First-principles data

Q: What does DFT-r2SCAN give for Hf6Zn6N (Fd-3m)?
A: The ⟨V_Bader⟩(Hf) is 17.0 Å^3, the ⟨V_Bader⟩(Zn) is 16.2 Å^3 and the ⟨V_Bader⟩(N) is 11.9 Å^3.

Task: estimate the DFT-r2SCAN result for Ni6GaSi (P4/mmm, tetragonal).
Answer: 400–700 nm absorption cross section per volume of a sphere in water in the small-particle limit 17 μm²/μm³ and 700–1350 nm absorption cross section per volume of a sphere in water in the small-particle limit 2.5 μm²/μm³